Compound & Symmetry & Case & Functional & Remark & Result \\
\hline
GaN & - & Mn$_\text{Ga}$ defect, at the chemical-potential limit giving the lowest formation energy, Δμ(Mn) = -0.43 eV, Δμ(Ga) = -0.27 eV (elemental references) & r²SCAN with HSE06 band edges & not checked against measurements & ΔE$_{f}$(q = +2) with the Fermi energy at the VBM -0.80 eV; ΔE$_{f}$(q = +1) with the Fermi energy at the VBM 0.12 eV; ΔE$_{f}$(q = 0) with the Fermi energy at the VBM 1.48 eV; ΔE$_{f}$(q = -1) with the Fermi energy at the VBM 3.44 eV; formation energy ΔE$_{f}$ with the Fermi level at the center of the bandgap 1.48 eV \\
diamond-cubic Ge & Fd-3m & Al on Ge's site next to In on Ge's site, net spin 0 μB at charge 0 and 1 μB at charge -1 & DD-r²SCAN & the pair isn't bound at some charges; such values missed their lab check & photoluminescence linewidth at 0 K for recombination of a conduction-band electron with the defect in charge state 0 0.10 eV \\
ZrO$_{2}$ (polar orthorhombic, No. 29) doped with Si and Sn on 3.12% and 3.12% of the cation sites respectively & - & zero stress, one Zr$_{30}$SiSnO$_{64}$ special quasirandom structure (SQS) & DFT (PBEsol) & not checked against measurements & Hill-averaged bulk modulus 179 GPa; Hill-averaged shear modulus 89 GPa \\
amorphous indium gallium zinc oxide with an atomic ratio of In:Ga:Zn = 3:1:1 & - & Ga atom (bonded to 4 O; 2.08 Å from the defect) at an O vacancy (charge +2; the missing O was bonded to 1 In, 1 Ga and 1 Zn; nearest metals In at 2.1 Å, Ga at 2.1 Å, Zn at 2.4 Å, In at 3.2 Å and Ga at 3.3 Å) & r2SCAN meta-GGA & not checked against measurements; a learned potential made the glass; without the cell's charged background, about 0.2 eV higher per unit of positive charge; with the core hole its sign may differ & initial-state ΔBE(Ga 1s) vs. the Ga mean in the defect-free film 0.36 eV; initial-state contribution to the Ga 1s binding energy shift, referenced to the same atom with no defect present 0.34 eV \\
antipolar orthorhombic (Pbca) HfO2 with Al on 6.25% of the cation sites, Gd on 6.25% of the cation sites and compensating vacancies on 3.12% of the O sites & - & stress-free, one quasi-random Hf28Al2Gd2O62 cell & r²SCAN+rVV10 & - & average Bader charge per Al atom 2.60 e; average Bader charge per Hf atom 2.72 e; average Bader charge per Gd atom 2.21 e; average Bader charge per O atom -1.38 e \\
bare GeO$_{2}$(110) in the rutile structure & - & ordered monolayer of the sulfonic acid C6H6O3S (R-SO3H → RSO3* + H*, R = phenyl, H* on a surface anion), surface density 3.74 molecules per nm², 2 in each cell & BEEF-vdW on rev-vdW-DF2 geometries & this kind of calculation missed its lab check; sensitive to the slab's thickness; such changes were mostly too negative & surface-dipole contribution to the work function change on coating (vacuum-level step, no band bending) -2.37 eV \\
hexagonal La$_{2}$O$_{3}$ & P$\bar{3}$m1, no. 164 & Zr$_\text{La}$–Al$_\text{La}$ center, charge 0, spin 1/2, about Cs symmetry, nucleus: Zr with 5 O at 2.05 to 2.34 Å and 1 Al at 3.12 Å, part of the defect and with the most spin & r²SCAN on HSE06 geometries & not checked against measurements; this charge is never the stable one & e²qQ/h (⁹¹Zr) -72.6 MHz \\
gaseous In(iPr)3 & - & name: triisopropylindium & binary-encounter-Bethe (BEB) theory on G0W0 levels//ωB97X-D3(BJ) & this method missed its lab check & maximum total ionisation cross section by electron impact 32.7 Å² \\
amorphous indium gallium zinc oxide with an atomic ratio of In:Ga:Zn = 1:1:2 & - & Ga atom (neighbours O at 1.90, 2.00, 2.03, 2.09 and 2.17 Å; H at 1.72 Å; nearest metal In at 2.93 Å; 1.72 Å from the defect) at interstitial H (charge -1; as H on metal; nearest metals Ga at 1.7 Å, Zn at 2.2 Å, In at 2.2 Å, Zn at 2.8 Å and In at 3.1 Å) & HSE06 on r²SCAN geometries & such values missed their lab check; a learned potential made the glass; usually not the lowest form at this charge; the sign means little, as η is near 1 & gallium-71 quadrupolar coupling C_Q 22.7 MHz; asymmetry η$_{Q}$ of the quadrupole coupling tensor 0.96 \\
gaseous SnH2(NH2) & - & name: amidodihydridotin & binary-encounter-Bethe (BEB) theory on Hartree-Fock orbitals with an ωB97M-V threshold & this method missed its lab check & maximum total ionisation cross section by electron impact 7.61 Å² \\
a single Mg adatom on bare NiSi(010), in the setting Pnma, whose b is the shortest axis & - & - & r²SCAN+rVV10 & probably depends on the cell's size; the thin slab distorts; the surface is metastable, as it has a lower form & minimum adatom–Si distance at the TS of the lowest-barrier hop 2.53 Å; h$_{TS}$ of the easiest hop (zero at the clean surface's outermost atom) 1.74 Å; Bader charge at the transition state of the lowest-barrier hop 1.24 e; adatom local spin magnetic moment, magnitude, by Hirshfeld analysis at the saddle of the minimum-barrier hop 0.00 Bohr magnetons \\
I-doped wurtzite CdSe (P6₃mc) with I on 1.39% of the Se sites (2.4×10²⁰ cm⁻³) & - & ordered neutral dopants, r2SCAN+rVV10 lattice parameters of the pristine host, spin-orbit coupling neglected & r2SCAN meta-GGA & not checked against measurements & E$_{F}$ − E$_{C}$ (rigid-band approximation, undoped host at the same electron concentration) 0.813 eV; DOS at the Fermi level in the rigid-band approximation (undoped host, same electron density) 6.7e+20 per eV per cm³ \\
monoclinic HfO$_{2}$ & - & V$_\text{O}$–N$_\text{O}$ center, at O sites with 3 Hf neighbors (average 2.08 Å) and 3 Hf neighbors (average 2.08 Å), spin moment 1 μB in the +2 charge state and 0 μB in the +1 charge state, with the +1 charge state in a metastable structure & DD-r²SCAN & one charge is never the lowest (negative U) & offset ΔQ of the potential energy curve minima for charge states +2 and +1 3.14 amu^½ Å; maximum displacement of any atom between the q = +2 and q = +1 geometries 0.14 Å \\
Re & P6$_{3}$/mmc, no. 194 & fully relaxed (0001)[2$\bar{1}$$\bar{1}$0] shear deformation & DFT (PBEsol) & in r2SCAN the structure is unstable, or nearly so, even before it's strained & shear force per unit deformed area at 15.8% shear strain 18.0 GPa; shear force per unit deformed area at 17.5% shear strain 17.1 GPa \\
substitutional N on the O site plus added H near the a-SiO$_{2}$/a-InGaZnO$_{4}$ heterointerface (interface model 2) & - & distance from interface 2 into the amorphous InGaZnO$_{4}$: 3.5 Å & r2SCAN meta-GGA & one site in one model; shallow levels aren't counted; the passivant doesn't stay bonded at the defect; a charge that is stable in HSE06 wasn't tried in r2SCAN & stable charge state at the a-InGaZnO$_{4}$ VBM 1 e; thermodynamically stable charge state for E$_{F}$ at the a-InGaZnO$_{4}$ CBM 0.00 e \\
hydroxylated α-Al$_{2}$O$_{3}$(0001) termination with 15.3 μ-OH/nm² & - & C atom (in a molecule with no bond to the surface; bonded to 3 H and C; one of 2 alike) of intact adsorbed SiMe3(NEt2), adsorbed at a surface density of 0.73 × 10¹⁴ per cm² & r²SCAN ΔSCF on r²SCAN+rVV10 geometries & its lab check passed, but had no case like this & C 1s core-level binding energy (CLBE, from the surface's pre-adsorption vacuum level, aligned to one measured peak) 289.61 eV \\